Computed values

According to rev-vdW-DF2, Nb(cyclo[CCHCHCHCH])(CO)4 adsorbed on Si-terminated NbSi2(10-12) (remark: this method missed its lab check; the surface itself rearranges; some starts fell apart, so it may be short-lived) has an energy of formation from Nb(s), CH4(g), H2O(g) and H2(g) of 11.50 eV.
According to r2SCAN+rVV10, one Li atom on free-standing monolayer InSe with one Se vacancy in the upper face (remark: this method missed its lab check) has an E_ads at the most favorable site, referenced to the isolated atom, positive for binding of 2.45 eV, a ΔE_TS for atom permeation, referenced to the gas-phase atom of -1.23 eV, an E_f at the lowest-energy site (μ_Li = bulk Li) of -0.83 eV, an E_f of the penetration transition state (μ_Li = bulk Li) of 0.39 eV, an energy change from an adatom on the pristine sheet to the most stable site of -0.86 eV and an E_TS for penetration vs. adatom on the pristine sheet of 0.36 eV.
According to DFT-r2SCAN, Cu migration by the interstitial mechanism in 4H-SiC (P63mc) (path: the lowest for long-range travel, charge +1) (remark: a rival form or path lies close; not checked against measurements) has an activation volume for migration (positive when the barrier increases with pressure) of 1.9 Å3, a biaxial strain sensitivity of the activation energy for migration, (001) plane, tension positive of -19 meV/%, a lowest (signed) strain coefficient of the migration energy among orientations, under uniaxial tension along [100] of -49 meV/% and an upper limit over orientations of the slope of hopping barrier versus tensile strain, uniaxial loading along [100] of 13 meV/%.
According to LC-ωPBE-D3(BJ)/SMD//B3LYP-D4, HF-induced Si–N scission of Si(OSiH3)2(OH)-NHSiH3 (SiON cluster model) in water (explicit solvation by 3 further H2O, 1 mol dm⁻³ etchant, associative mechanism as an alternative to the lowest route found) (remark: this method missed its lab check; ωB97M-V's Si-N barriers are far below those from measured etch rates) has a ΔG‡(25 °C, largest rise from reactants or any earlier minimum) of 59.1 kJ mol⁻¹.